Calculated properties

a Ga vacancy with added 3 H near the interface of amorphous SiO2 on amorphous InGaZnO4 (model 2), 2.4 Å into the amorphous InGaZnO4 from interface 1
functional: HSE06 hybrid DFT
remark: one site in one model
net magnetic moment (spin only) in charge state +3: 1 μB
largest Hirshfeld-projected spin on any one atom, an O atom, charge state +3: 0.48 μB